SrPdNiAl5 (space group Imm2), (010) surface, 10.8 Å film by DFT (PBEsol) => surface energy per unit area 1.43 J/m²
(11-20) rhombohedral MgZr3 surface (space group R-3m, No. 166), film thickness 12.7 Å by DFT (PBEsol) => surface energy per unit area 1.59 J/m²
(11-20) rhombohedral ordered Mg0.5Hg0.5I surface (space group R-3m, No. 166), film thickness 10.2 Å by SevenNet-l3i5 (machine-learned potential) => surface energy per unit area 0.07 J/m²
(100) tetragonal CaTiIr2Ge surface (space group I-4m2, No. 119), film thickness 4.0 Å by HSE12s (remark: doubtful: it includes the strain energy of another functional's geometry) => surface energy per unit area 1.52 J/m²
(110) tetragonal B2CS surface (space group I-42d, No. 122), film thickness 8.8 Å by r2SCAN+rVV10 => surface energy per unit area 1.93 J/m²
Sc4SnC2Se (space group P-6m2), (11-20) surface, 8.5 Å film by HSE06 hybrid DFT (remark: doubtful: it includes the strain energy of another functional's geometry) => surface energy per unit area 1.53 J/m²
(010) orthorhombic Ti2ZnGe3 surface (space group Amm2, No. 38), film thickness 9.1 Å by DFT-LDA (remark: doubtful: it includes the strain energy of another functional's geometry) => surface energy per unit area 2.17 J/m²
YSi2 (space group P6/mmm), (10-11) surface, 15.7 Å film by HSE06 hybrid DFT (remark: doubtful: it includes the strain energy of another functional's geometry) => surface energy per unit area 0.59 J/m²